{"compound": "GaMgPd4Y6", "space_group": "I4/mmm", "method": "SevenNet-l3i5 (machine-learned potential)", "volume per atom [Å^3/atom]": 22.8}
{"compound": "ordered Hf0.5Zr0.5TaSi", "space_group": "I4mm", "method": "PBEsol", "volume per atom [Å^3/atom]": 17.6}
{"compound": "AuNi", "space_group": "P4/nmm", "method": "LDA", "volume per atom [Å^3/atom]": 13.3}
{"compound": "ZnBeTe2", "space_group": "Pna21", "method": "PBEsol", "volume per atom [Å^3/atom]": 24.8}